Simulation summary

LaCu2Sb2O4Te2 (I4/mmm); r²SCAN+rVV10 (remark: metallic, and in good metals electrons carry most of the heat); bulk over shear modulus 1.82; longitudinal sound speed 3.97 km/s; transverse sound speed 2.24 km/s; mean sound speed 2.49 km/s; Debye temperature 282 K; minimum lattice thermal conductivity 0.68 W/(m K)
MgAg3In3 (R-3); r2SCAN meta-GGA (remark: metallic, and in good metals electrons carry most of the heat); bulk over shear modulus 2.08; longitudinal sound speed 3.72 km/s; transverse sound speed 2.02 km/s; mean sound speed 2.25 km/s; Debye temperature 238 K; minimum lattice thermal conductivity 0.55 W/(m K)
Co2AuSi4 (R-3m); r2SCAN meta-GGA (remark: metallic, and in good metals electrons carry most of the heat); bulk over shear modulus 3.21; longitudinal sound speed 5.59 km/s; transverse sound speed 2.62 km/s; mean sound speed 2.95 km/s; Debye temperature 367 K; minimum lattice thermal conductivity 1.0 W/(m K)
Sr2CoCuSn4 (Amm2); r2SCAN meta-GGA (remark: metallic, and in good metals electrons carry most of the heat); bulk over shear modulus 1.67; longitudinal sound speed 3.94 km/s; transverse sound speed 2.27 km/s; mean sound speed 2.52 km/s; Debye temperature 256 K; minimum lattice thermal conductivity 0.55 W/(m K)
TiCuGa (P63/mmc); r2SCAN meta-GGA (remark: metallic, and in good metals electrons carry most of the heat); bulk over shear modulus 1.63; longitudinal sound speed 5.93 km/s; transverse sound speed 3.44 km/s; mean sound speed 3.82 km/s; Debye temperature 468 K; minimum lattice thermal conductivity 1.2 W/(m K)
K4MnMo3O12 (P-1); r²SCAN+U; bulk over shear modulus 2.10; longitudinal sound speed 3.72 km/s; transverse sound speed 2.01 km/s; mean sound speed 2.24 km/s; Debye temperature 256 K; minimum lattice thermal conductivity 0.63 W/(m K)
Pd3Pb2Se2 (R-3m); r2SCAN meta-GGA (remark: metallic, and in good metals electrons carry most of the heat); bulk over shear modulus 3.31; longitudinal sound speed 3.04 km/s; transverse sound speed 1.41 km/s; mean sound speed 1.59 km/s; Debye temperature 170 K; minimum lattice thermal conductivity 0.42 W/(m K)
Li2HfO3 (lithium hafnate) (C2/c); r2SCAN meta-GGA; bulk over shear modulus 1.65; longitudinal sound speed 5.56 km/s; transverse sound speed 3.22 km/s; mean sound speed 3.57 km/s; Debye temperature 495 K; minimum lattice thermal conductivity 1.4 W/(m K)
ZrRh5P (P4/mmm); r2SCAN meta-GGA (remark: metallic, and in good metals electrons carry most of the heat); bulk over shear modulus 2.22; longitudinal sound speed 6.04 km/s; transverse sound speed 3.21 km/s; mean sound speed 3.59 km/s; Debye temperature 436 K; minimum lattice thermal conductivity 1.2 W/(m K)
Pd2Te3 (P-3m1); r²SCAN+rVV10 (remark: metallic, and in good metals electrons carry most of the heat); bulk over shear modulus 2.71; longitudinal sound speed 3.66 km/s; transverse sound speed 1.82 km/s; mean sound speed 2.04 km/s; Debye temperature 213 K; minimum lattice thermal conductivity 0.50 W/(m K)
C7H11KO9S (P-1); r²SCAN+rVV10; bulk over shear modulus 2.53; longitudinal sound speed 4.08 km/s; transverse sound speed 2.07 km/s; mean sound speed 2.32 km/s; Debye temperature 325 K; minimum lattice thermal conductivity 1.0 W/(m K)
Sr2Ca(PO4)2 (R-3m); r2SCAN meta-GGA; bulk over shear modulus 1.99; longitudinal sound speed 6.37 km/s; transverse sound speed 3.49 km/s; mean sound speed 3.89 km/s; Debye temperature 501 K; minimum lattice thermal conductivity 1.4 W/(m K)
A-site-ordered perovskite EuCu3Mn4O12; r²SCAN+U (remark: metallic, and in good metals electrons carry most of the heat); bulk over shear modulus 2.09; longitudinal sound speed 7.33 km/s; transverse sound speed 3.96 km/s; mean sound speed 4.42 km/s; Debye temperature 619 K; minimum lattice thermal conductivity 1.9 W/(m K)
La4Sb2PSe (P2/m); r²SCAN+rVV10 (remark: metallic, and in good metals electrons carry most of the heat); bulk over shear modulus 1.73; longitudinal sound speed 4.41 km/s; transverse sound speed 2.52 km/s; mean sound speed 2.80 km/s; Debye temperature 264 K; minimum lattice thermal conductivity 0.53 W/(m K)
Ba3Rh2Au2 (C2/m); r2SCAN meta-GGA (remark: metallic, and in good metals electrons carry most of the heat); bulk over shear modulus 2.36; longitudinal sound speed 2.84 km/s; transverse sound speed 1.48 km/s; mean sound speed 1.65 km/s; Debye temperature 158 K; minimum lattice thermal conductivity 0.33 W/(m K)
La2Zn3GaAl4 (P-4m2); r2SCAN meta-GGA (remark: metallic, and in good metals electrons carry most of the heat); bulk over shear modulus 1.69; longitudinal sound speed 5.07 km/s; transverse sound speed 2.92 km/s; mean sound speed 3.24 km/s; Debye temperature 355 K; minimum lattice thermal conductivity 0.82 W/(m K)
BiZnO2F (P4mm); r2SCAN meta-GGA; bulk over shear modulus 2.30; longitudinal sound speed 3.86 km/s; transverse sound speed 2.02 km/s; mean sound speed 2.26 km/s; Debye temperature 277 K; minimum lattice thermal conductivity 0.74 W/(m K)
EuCo2Al9 (P6/mmm); r2SCAN meta-GGA (remark: metallic, and in good metals electrons carry most of the heat); bulk over shear modulus 1.40; longitudinal sound speed 6.59 km/s; transverse sound speed 3.99 km/s; mean sound speed 4.41 km/s; Debye temperature 509 K; minimum lattice thermal conductivity 1.2 W/(m K)
Y2ScIrGa3Ge2 (Amm2); r2SCAN meta-GGA (remark: metallic, and in good metals electrons carry most of the heat); bulk over shear modulus 1.53; longitudinal sound speed 5.06 km/s; transverse sound speed 2.99 km/s; mean sound speed 3.31 km/s; Debye temperature 370 K; minimum lattice thermal conductivity 0.87 W/(m K)
Mg3InSn2 (Cmmm); r2SCAN meta-GGA (remark: metallic, and in good metals electrons carry most of the heat); bulk over shear modulus 3.77; longitudinal sound speed 3.64 km/s; transverse sound speed 1.61 km/s; mean sound speed 1.82 km/s; Debye temperature 190 K; minimum lattice thermal conductivity 0.47 W/(m K)
MgPdAgSn (F-43m); r2SCAN meta-GGA (remark: metallic, and in good metals electrons carry most of the heat); bulk over shear modulus 3.69; longitudinal sound speed 4.03 km/s; transverse sound speed 1.80 km/s; mean sound speed 2.03 km/s; Debye temperature 231 K; minimum lattice thermal conductivity 0.62 W/(m K)
KB6 (potassium hexaboride) (Pm-3m); r2SCAN meta-GGA (remark: metallic, and in good metals electrons carry most of the heat); bulk over shear modulus 1.23; longitudinal sound speed 11.2 km/s; transverse sound speed 6.99 km/s; mean sound speed 7.70 km/s; Debye temperature 1042 K; minimum lattice thermal conductivity 2.9 W/(m K)
Ba5Si6 (Cmmm); r2SCAN meta-GGA (remark: metallic, and in good metals electrons carry most of the heat); bulk over shear modulus 1.70; longitudinal sound speed 4.05 km/s; transverse sound speed 2.33 km/s; mean sound speed 2.58 km/s; Debye temperature 248 K; minimum lattice thermal conductivity 0.51 W/(m K)
Zr4Ir7Ge6 (Im-3m); r2SCAN meta-GGA (remark: metallic, and in good metals electrons carry most of the heat); bulk over shear modulus 2.01; longitudinal sound speed 5.23 km/s; transverse sound speed 2.86 km/s; mean sound speed 3.19 km/s; Debye temperature 376 K; minimum lattice thermal conductivity 0.96 W/(m K)
Cr4AlGeC2 (P-6m2); r2SCAN meta-GGA (remark: metallic, and in good metals electrons carry most of the heat); bulk over shear modulus 1.45; longitudinal sound speed 7.19 km/s; transverse sound speed 4.31 km/s; mean sound speed 4.77 km/s; Debye temperature 631 K; minimum lattice thermal conductivity 1.7 W/(m K)
V2Pd6Pt (C2/m); r2SCAN meta-GGA (remark: metallic, and in good metals electrons carry most of the heat); bulk over shear modulus 2.37; longitudinal sound speed 4.97 km/s; transverse sound speed 2.58 km/s; mean sound speed 2.89 km/s; Debye temperature 352 K; minimum lattice thermal conductivity 0.94 W/(m K)
HfZrTiPd4P4 (Pm); r2SCAN meta-GGA (remark: metallic, and in good metals electrons carry most of the heat); bulk over shear modulus 2.23; longitudinal sound speed 5.51 km/s; transverse sound speed 2.92 km/s; mean sound speed 3.26 km/s; Debye temperature 384 K; minimum lattice thermal conductivity 0.99 W/(m K)
Y3Mg3NiPt2 (P-62m); r2SCAN meta-GGA (remark: metallic, and in good metals electrons carry most of the heat); bulk over shear modulus 3.56; longitudinal sound speed 4.08 km/s; transverse sound speed 1.85 km/s; mean sound speed 2.08 km/s; Debye temperature 225 K; minimum lattice thermal conductivity 0.57 W/(m K)
BaCuInF7 (C2/c); r2SCAN meta-GGA; bulk over shear modulus 2.04; longitudinal sound speed 4.10 km/s; transverse sound speed 2.23 km/s; mean sound speed 2.49 km/s; Debye temperature 306 K; minimum lattice thermal conductivity 0.81 W/(m K)
Lu2CoAl3 (P63/mmc); r2SCAN meta-GGA (remark: metallic, and in good metals electrons carry most of the heat); bulk over shear modulus 1.32; longitudinal sound speed 5.04 km/s; transverse sound speed 3.09 km/s; mean sound speed 3.41 km/s; Debye temperature 390 K; minimum lattice thermal conductivity 0.92 W/(m K)
Ca4PdAu3 (Pmm2); r2SCAN meta-GGA (remark: metallic, and in good metals electrons carry most of the heat); bulk over shear modulus 2.39; longitudinal sound speed 3.40 km/s; transverse sound speed 1.76 km/s; mean sound speed 1.97 km/s; Debye temperature 202 K; minimum lattice thermal conductivity 0.45 W/(m K)
Sc6CO2N3 (C2/m); r2SCAN meta-GGA (remark: metallic, and in good metals electrons carry most of the heat); bulk over shear modulus 1.29; longitudinal sound speed 9.67 km/s; transverse sound speed 5.97 km/s; mean sound speed 6.59 km/s; Debye temperature 870 K; minimum lattice thermal conductivity 2.4 W/(m K)